First-principles data

Si: the Si(001) surface with 2 Ge and 3 H added, structure fbc635 / PBEsol / energy referenced to the starting point: -0.28 eV